Simulation summary

r2SCAN+rVV10 gives Cd$_5$PbS$_5$Se (P3m1, trigonal) (at 0.5 GPa) a conduction-band effective mass of 0.25 m₀.

PBE+D3(BJ) predicts that B$_2$NP (Cmm2, orthorhombic) (at 1.5 GPa) (remark: doubtful: the gap is so narrow that the bands may be inverted) has a conduction-band effective mass of 0.41 m₀.

PBE predicts that Tl$_5$RbCl$_5$Br (Pmmm, orthorhombic) (-0.8% isotropic strain within the (001) plane) (remark: doubtful) has a conduction-band effective mass of 0.38 m₀.

PBEsol gives SnSiO$_4$ (Pc, monoclinic) (+3% strain along the [010] axis, no transverse cell relaxation) a conduction-band effective mass of 0.59 m₀.

BLYP gives BaSrMoWO$_8$ (I-4, tetragonal) (remark: doubtful) a conduction-band effective mass of 2.65 m₀.

PBEsol predicts that TiInScSiO7 (P1) has a conduction-band effective mass of 0.92 m₀.

PBE predicts that CsRbCl$_2$ (P4/mmm, tetragonal) (+2% isotropic strain within the (001) plane) has a conduction-band effective mass of 0.38 m₀.

PBE gives a sheet of Al2SeS a conduction-band effective mass of 0.53 m₀.